Calculated properties

According to rev-vdW-DF2, solid Ga2(C6H14NO)2(Me)4 (C6H14NO has SMILES CC(C)N([O-])C(C)C) (hypothetical molecular solid isotypic with the aluminum analogue, P-1, Z(primitive) = 1) has a d_avg(Ga–O) of 2.002 Å, a d_avg(Ga–C) of 1.974 Å, a min. intermol. H-H dist. of 2.22 Å, a shortest intermolecular C···H distance of 2.91 Å and a shortest intermolecular N···H distance of 2.85 Å.